Calculated properties

MoSeTe (P3̄m1) | PBE+D3(BJ) | lattice constant a: 3.386 Å | lattice constant c: 13.22 Å | density: 7.651 g/cm³ | mean distance to the nearest neighbour: 2.597 Å | shortest distance from Te to its first shell of neighbours: 2.708 Å | longest distance from Te to its first shell of neighbours: 2.708 Å
Mn₂NiO₃ (P3̄m1), -2.4% uniaxial strain along [0001] | PBEsol (remark: doubtful: the cells may differ in a second way, such as a distortion that only some of them made, so their differences needn't come from the stated change) | net moment: 1.58 μB per atom
LaAu (Cmcm), +0.5% biaxial strain in the (001) plane | PBEsol | volume: 26.7 Å³ per atom
NaFeMo2O8 (C2/c) | PBE+U | net moment: 0.42 μB per atom
YCuOS (Pmm2), +2.4% biaxial strain in the (001) plane | PBE | volume: 17.7 Å³ per atom
Mo₃Fe₃Sn₂ (Amm2), +1.2% uniaxial strain along [001] | PBE | density of states within about 0.2 eV of the Fermi level: 0.599 states/eV per atom | spin polarisation near the Fermi level: 5.54 % | largest spin moment on one atom: 2.470 μB
Al8P7As (Cm) | PET-OMAD-S (machine-learned potential) | volume: 21.3 Å³ per atom
Sr₂SnTiO₆ (P4/mmm), at 12 GPa | HSE06 | calculated band gap: 4.75 eV
CuPt-ordered Ga2AsSb (R3m), at 3 GPa | PBEsol | volume: 24.5 Å³ per atom
YInO₃ (yttrium indium oxide) (R3c) | PBEsol | lowest optical phonon at the zone centre (negative if imaginary): 136.8 cm⁻¹ | mean electronic relative permittivity: 4.507 | long-wavelength refractive index (mean over directions): 2.123 | birefringence (extraordinary less ordinary index): -0.052
Fe3Ge (Pm-3m) | PBEsol | lattice constant a: 3.597 Å | density: 8.568 g/cm³ | mean distance to the nearest neighbour: 2.544 Å [experimental value: a = 3.66 Å (cubic L1_2 (ε1))]
NaAg2PS4 (I-42m) | LAK (remark: doubtful: it includes the strain energy of another functional's geometry) | energy of formation: -0.60 eV per atom